Computed values

Compound & Symmetry & Case & Method & Result \\
\hline
RuNiSi4 & R-3m & - & AM05 & volume 13.8 Å³/atom \\
BaTiO3 & Amm2 & +1.5% uniaxial strain along [010] & DFT (PBEsol) & energy relative to the unstrained cell 1.697 meV/atom; uniaxial stress, positive in tension 3.034 GPa \\
ClF4NPb4 & Cm & - & rVV10 & lowest optical phonon at the zone centre (negative if imaginary) 14.40 cm⁻¹ \\
ordered W0.25Mo0.75S1.25Se0.75 & Pm & - & HSE06@PBE & calculated band gap 1.22 eV \\